Computed values

crystal; symmetry; functional; formation enthalpy [eV atom⁻¹]
NbW2RuN4; No. 156; PET-MAD-S 1.6 (machine-learned potential); -0.37